DB_As (back bonds to two Ga and one In) near the interface of Al2O3 with (110)-oriented In0.5Ga0.5As, 0.6 Å deep in In0.5Ga0.5As, from interface 1 at its top (110) face bordering Al2O3
functional: TASK
remark: one site in one model; one charge is only metastable; the defect moves or rebonds away from this site; a charge may be bound only by the small cell; the same calculation in HSE06 failed its lab check on Si and SiC
Et − Ev (0/-1), In0.5Ga0.5As: -0.17 eV